crystal	symmetry	system	method	remark	result
Sr adatom on freestanding 1T-PtSe₂ (monolayer) with an isolated Pt vacancy	-	adsorption from the upper side, 47 sheet atoms per supercell	r²SCAN+rVV10	-	ε_HOMO relative to E_vac on the atom's side -4.57 eV; LUMO energy relative to the vacuum level on the atom's side -3.85 eV
amorphous Ga-Zn oxide (Ga:Zn = 2:1)	-	Zn atom (neighbours O at 1.90, 2.00, 2.02 and 2.09 Å; nearest metal Zn at 2.80 Å; 4.15 Å from the defect) at an O vacancy holding two H (charge +1; as H2; the missing O was bonded to 2 Ga and 2 Zn; nearest metals Ga at 2.2 Å, Ga at 2.3 Å, Zn at 2.3 Å, Zn at 2.4 Å and Zn at 3.4 Å)	HSE06 on r²SCAN geometries	a learned potential made the glass; this form is never the stable one in HSE06	s-like net spin within the atom's PAW radius 0.002 electrons; p-projected spin density integrated over the atomic PAW sphere 0.001 electrons; d contribution to the atomic spin moment inside the PAW sphere 0.001 electrons
the gas-phase dissociative electron attachment e⁻ + W(CO)5(SMe2) → W(CO)4(SMe2)⁻ + CO	-	-	ωB97M-V//ωB97X-D3(BJ)	not checked against measurements	thermochemical threshold Eth(0 K) 0.39 eV
Sn	#141	tI4 β-Sn-type structure, tension along [110] under uniaxial stress	r2SCAN meta-GGA	not checked against measurements	nominal tensile strain at the stress maximum 12.5 %
amorphous In-Ga-Zn-O (In:Ga:Zn = 1:3:6)	-	O atom (bonded to 2 In, 1 Ga and 1 Zn; 2.68 Å from the defect) at an O vacancy holding two H (charge 0; as two H on metals; the missing O was bonded to 3 In and 1 Zn; nearest metals Zn at 2.3 Å, In at 2.3 Å, In at 2.4 Å, In at 2.5 Å and In at 3.0 Å)	r2SCAN meta-GGA	not checked against measurements; a learned potential made the glass; with the core hole its sign may differ	initial-state O 1s core-level shift (CLS) from the mean O binding energy in the defect-free film -0.11 eV; ΔEB(O 1s, initial state) with respect to the same site in the defect-free cell -0.06 eV
perovskite SrTiO₃/SrSnO₃ (110) superlattice	-	1/1 stacking of cation planes, stress-free, space group P21, pseudocubic axes a ≤ b, single domain, 0 K, fixed strain	DFT-LDA	the same calculation in r2SCAN+rVV10 missed its lab check; omits the quantum motion that keeps real SrTiO3 non-polar	smallest principal static dielectric constant εs,min 25.4; second-largest eigenvalue of the total (electronic + ionic) dielectric tensor 26.5; largest eigenvalue of the static dielectric tensor 31.2
MgO	Fm-3m	B on Mg's site next to Ti on Mg's site, charge +1, spin 1, about C1 symmetry, nucleus: O with 5 Mg at 2.09 to 2.13 Å and 1 Ti at 2.13 Å, 2.13 Å from the atom with the most spin	PBEsol on HSE06 geometries	-	¹⁷O isotropic hyperfine coupling constant -0.45 MHz; ¹⁷O anisotropic hfi parameter (A∥ − a)/2 -2.54 MHz; nuclear quadrupole coupling constant of ¹⁷O 0.69 MHz; Voronoi spin population of the atom 0.040 electrons
diamond (C)	-	substitutional Co, charge -1, spin 1, about C3v symmetry, nucleus: C with 3 C at 1.51 to 1.52 Å and 1 Co at 1.76 Å, 1.76 Å from the atom with the most spin	HSE06 hybrid DFT	-	¹³C hyperfine A-tensor eigenvalue closest to zero -19.8 MHz; principal ¹³C hyperfine coupling constant of intermediate magnitude -19.8 MHz; A(¹³C) principal value (largest in magnitude) -27.0 MHz; core-polarization contribution to the ¹³C isotropic hyperfine coupling constant 4.89 MHz
Si0.5Ge0.5(100)-(2×1), with one Cl on each dimer atom	-	one impact of a neutral 5 eV H atom, incident along the normal, on a line that passes 0.53 Å from Cl 2.0 Å above the top and 1.22 Å from Ge at the top, slab at 0 K, depths below the host's highest atom, negative above it	r²SCAN molecular dynamics	one trajectory, not a mean	kinetic energy of the projectile at t = 11.4 fs 4.71 eV; kinetic energy of the projectile at t = 13.5 fs 4.77 eV; kinetic energy of the projectile at t = 17.7 fs 4.62 eV; kinetic energy of the projectile at t = 19.8 fs 4.67 eV; kinetic energy of the projectile at t = 21.9 fs 4.79 eV; kinetic energy of the projectile at t = 26.1 fs 4.88 eV
amorphous Ga-Zn oxide (Ga:Zn = 5:1)	-	O atom (neighbours Ga at 1.84 Å (which has 4 O), Ga at 1.84 Å (4 O), Zn at 2.06 Å (4 O); 2.35 Å from the defect) at an O vacancy (charge +2; the missing O was bonded to 3 Ga and 1 Zn; nearest metals Zn at 2.3 Å, Ga at 2.4 Å, Ga at 2.5 Å, Ga at 2.6 Å and Ga at 3.2 Å), 1 eV broadening, energy scale calibrated to ZnO's measured peak	r²SCAN with half a core hole	not checked against measurements; a learned potential made the glass; includes a lasting rearrangement of the glass	O K-edge absorption cross section at the 1st of 3 peaks 1.01 Mb; cross section at the 2nd of 3 maxima in the O K-edge NEXAFS 1.45 Mb; O K-edge absorption cross section at the 3rd of 3 peaks 0.50 Mb
Mo₂C	#60	vacancy-assisted Ca migration, Mo-site substitution plus Mo vacancy, a < c < b cell convention, element-rich limits at the elemental phases or spontaneous vacancy onset, ignoring other compounds	optB86b-vdW on r²SCAN geometries	the same calculation in r2SCAN missed its lab check; diffusion in real samples may be far faster	activation energy of diffusion with equilibrium vacancies, Mo-rich 5.21 eV; activation energy of diffusion with equilibrium vacancies, C-rich 4.93 eV
clean β-Si₃N₄(101̄0) surface	-	O atom (bonded to H and C, and to Si of the surface) of intact adsorbed EtOH, adsorbed at a surface density of 0.76 × 10¹⁴ per cm²	r²SCAN+rVV10	a bond of the surface opens	r(O-H) 0.97 Å; r(O-C) 1.51 Å; O(adsorbate)-Si(surface) bond distance 1.80 Å; Δz above the uppermost heavy atom of the adsorbate-free surface 2.0 Å
quartz-type GeO₂	-	Ti substitutional on Ge, total magnetic moment 1 μB for q = +1 and 0 μB for q = 0	DD-r²SCAN	the same atoms are lower as another defect; such values missed their lab check	luminescence band width at 0 K for capture of an electron by the defect with charge +1 0.65 eV
N₂H₄* dissociation to 2 NH₂* on the Mo(110) surface covered with 1.1 C₆H₆ per nm²	-	supercell area of 1.75 nm²	RPBE//rev-vdW-DF2	the clean surface's cell may differ in width	difference in gas-referenced transition-state energy between the covered and clean surfaces (covered − clean) 0.37 eV
the aqueous cleavage of the Ge-Si bond of Ge(OH)F2-SiH3 (a cluster model of SiGe) by water	-	3 further explicit waters, in pure water, associative path	ωB97M-V/SMD//B3LYP-D4	this method missed its lab check; the change with temperature is unreliable; ωB97M-V's barriers for Ge and SiGe are far above those from measured etch rates	maximum Gibbs energy rise from the reactants or any minimum to a later transition state at 80 °C 204.0 kJ/mol; log10 of the per-bond transition state theory rate in s⁻¹ at 80 °C in pure H2O -17.3; maximum Gibbs energy rise from the reactants or any minimum to a later transition state at 160 °C 217.7 kJ/mol; log10 of the per-bond transition state theory rate in s⁻¹ at 160 °C in pure H2O -13.3
a-InGaZnO₄ with 6.9 surface OH sites per nm²	-	band of the bend of OH bonded to two Zn (the higher in wavenumber of 2 such; one mode per cell) at the reacting site after the step O-MoO2Cl* + H2O → O-MoO2(OH)* + HCl (earlier: MoO2Cl2 binds at O-H and loses Cl as HCl), 1.2 nm² surface cell	rev-vdW-DF2	not checked against measurements; one small patch, and a learned potential made the glass; the product may have lower forms	infrared intensity per cell for polarization perpendicular to the surface 2.8 km/mol